Relaxed structures from a DFT study of these cases:
- the reaction Sn(Me2amd)2* + F* + H(Me2amd)(g) → Sn(Me2amd)3* + HF(g) (Me2amd = N,N'-dimethylacetamidinate) at a top Sn atom (originally bonded to 6 F) on SnF4(001)
- the reaction Sn(Me2amd)3* + F* → Sn vacancy + SnF(Me2amd)3(g) (Me2amd = N,N'-dimethylacetamidinate) at a top Sn atom (originally bonded to 6 F) on SnF4(001)
- the reaction Sn* + 4 F* → Sn vacancy + SnF4(g) at a top Sn atom (originally bonded to 6 F) on SnF4(001)
- the reaction Sn* + 4 F* + 3 H(Me2amd)(g) → Sn vacancy + SnF(Me2amd)3(g) + 3 HF(g) (Me2amd = N,N'-dimethylacetamidinate) at a top Sn atom (originally bonded to 6 F) on SnF4(001)
- the etch reaction SnF4(s) + 3 H(Me2amd)(g) → SnF(Me2amd)3(g) + 3 HF(g) (Me2amd = N,N'-dimethylacetamidinate) of bulk SnF4 (I4/mmm)
- a top Sn atom (originally bonded to 6 F) carrying 2 Me2amd (the surface has 2 F fewer; Me2amd = N,N'-dimethylacetamidinate) on SnF4(001)
- a top Sn atom (originally bonded to 6 F) carrying 3 Me2amd (the surface has 3 F fewer; Me2amd = N,N'-dimethylacetamidinate) on SnF4(001)

They can include metastable forms and reference structures, such as a clean host or a free molecule. Learned potentials proposed many of the starting structures, and made any amorphous part.

A molecule (C12FH27N6Sn), relaxed in r2SCAN+rVV10:
47
C12FH27N6Sn
Sn -0.416 0.366 -0.569
F -1.177 1.363 -2.095
N 0.015 -1.562 0.387
C 0.598 -2.113 1.576
C -0.338 -2.269 -0.674
C -0.289 -3.762 -0.709
N -0.734 -1.501 -1.676
C -1.289 -1.967 -2.919
H 0.696 -1.317 2.311
H -0.018 -2.91 2.011
H 1.605 -2.517 1.402
H -1.015 -4.176 -0.005
H -0.504 -4.15 -1.701
H 0.695 -4.112 -0.394
H -2.166 -2.611 -2.777
H -1.606 -1.096 -3.49
H -0.559 -2.517 -3.525
N 1.503 0.839 -1.244
C 1.831 0.957 -2.647
C 2.438 0.874 -0.266
C 3.872 1.093 -0.67
N 2.015 0.726 0.949
C 2.935 0.781 2.058
H 2.412 1.861 -2.861
H 2.398 0.095 -3.025
H 0.901 1.029 -3.208
H 4.164 0.388 -1.45
H 4.547 0.983 0.173
H 4 2.095 -1.087
H 2.369 0.712 2.989
H 3.659 -0.047 2.064
H 3.512 1.716 2.106
N -2.472 0.328 0.318
C -3.767 -0.267 0.144
C -2.21 1.365 1.082
C -3.176 2.031 2.005
N -0.954 1.786 0.948
C -0.357 2.841 1.718
H -4.197 -0.63 1.085
H -4.487 0.417 -0.321
H -3.662 -1.127 -0.519
H -3.291 3.08 1.728
H -4.151 1.551 1.984
H -2.793 2.01 3.027
H -0.462 2.681 2.798
H -0.782 3.823 1.476
H 0.707 2.859 1.493

A molecule (C12FH27N6Sn), relaxed in r2SCAN+rVV10:
47
C12FH27N6Sn
Sn 0.577 -0.051 0.185
F 2.295 -0.138 1.138
N -0.56 0.619 2.002
C -0.357 1.075 3.351
C -1.702 0.677 1.35
C -3.016 1.07 1.948
N -1.577 0.343 0.069
C -2.688 0.121 -0.812
H 0.71 1.022 3.568
H -0.877 0.451 4.089
H -0.675 2.114 3.507
H -3.421 1.944 1.433
H -3.74 0.263 1.822
H -2.926 1.297 3.008
H -3.356 0.989 -0.875
H -3.296 -0.747 -0.522
H -2.306 -0.07 -1.815
N 1.624 0.752 -1.566
C 2.59 0.243 -2.501
C 1.572 2.028 -1.191
C 2.274 3.112 -1.943
N 0.869 2.196 -0.098
C 0.506 3.466 0.46
H 2.44 0.632 -3.516
H 3.624 0.461 -2.203
H 2.488 -0.841 -2.545
H 3.35 3.036 -1.763
H 1.945 4.1 -1.63
H 2.119 3.003 -3.017
H -0.228 3.297 1.25
H 1.358 3.986 0.916
H 0.048 4.143 -0.272
N 0.248 -1.823 -1.211
C -0.036 -2.156 -2.579
C 0.088 -2.674 -0.211
C -0.215 -4.124 -0.417
N 0.212 -2.091 0.964
C 0.296 -2.763 2.229
H 0.124 -1.269 -3.194
H -1.074 -2.48 -2.737
H 0.619 -2.947 -2.97
H 0.536 -4.577 -1.068
H -0.245 -4.672 0.522
H -1.179 -4.235 -0.92
H 1.18 -3.407 2.309
H -0.592 -3.369 2.446
H 0.375 -2.006 3.009
